Task: estimate the r²SCAN result for Al16Ni9La2 (space group Immm, #71).
Answer: volume-specific absorption cross-section σ_abs/V of a small sphere in H₂O (400–700 nm) 14 μm²/μm³ and volume-specific absorption cross-section σ_abs/V of a small sphere in H₂O (700–1350 nm) 5.9 μm²/μm³

Q: What does r²SCAN give for Ga2Pd8Hf (space group C2/m, #12)?
A: The volume-specific absorption cross-section σ_abs/V of a small sphere in H₂O (400–700 nm) is 15 μm²/μm³ and the volume-specific absorption cross-section σ_abs/V of a small sphere in H₂O (700–1350 nm) is 5.3 μm²/μm³.

Task: estimate the r²SCAN result for AlHf2Ge4 (space group P-4m2, #115).
Answer: volume-specific absorption cross-section σ_abs/V of a small sphere in H₂O (400–700 nm) 11 μm²/μm³ and volume-specific absorption cross-section σ_abs/V of a small sphere in H₂O (700–1350 nm) 4.4 μm²/μm³

Q: What does r²SCAN give for Sn2InPd2RhY3 (space group Amm2, #38)?
A: The volume-specific absorption cross-section σ_abs/V of a small sphere in H₂O (400–700 nm) is 12 μm²/μm³ and the volume-specific absorption cross-section σ_abs/V of a small sphere in H₂O (700–1350 nm) is 5.6 μm²/μm³.

Task: estimate the r²SCAN result for PdY (space group Pm-3m, #221).
Answer: volume-specific absorption cross-section σ_abs/V of a small sphere in H₂O (400–700 nm) 33 μm²/μm³ and volume-specific absorption cross-section σ_abs/V of a small sphere in H₂O (700–1350 nm) 8.3 μm²/μm³

Task: estimate the r²SCAN result for Ag2ScCa2 (space group P4/mbm, #127).
Answer: volume-specific absorption cross-section σ_abs/V of a small sphere in H₂O (400–700 nm) 29 μm²/μm³ and volume-specific absorption cross-section σ_abs/V of a small sphere in H₂O (700–1350 nm) 5.5 μm²/μm³

Task: estimate the r²SCAN result for ScRuGa (space group P-62m).
Answer: volume-specific absorption cross-section σ_abs/V of a small sphere in H₂O (400–700 nm) 14 μm²/μm³ and volume-specific absorption cross-section σ_abs/V of a small sphere in H₂O (700–1350 nm) 5.1 μm²/μm³

Q: What does r²SCAN give for La2Ir4GeP3 (space group P-4m2)?
A: The volume-specific absorption cross-section σ_abs/V of a small sphere in H₂O (400–700 nm) is 14 μm²/μm³ and the volume-specific absorption cross-section σ_abs/V of a small sphere in H₂O (700–1350 nm) is 6.3 μm²/μm³.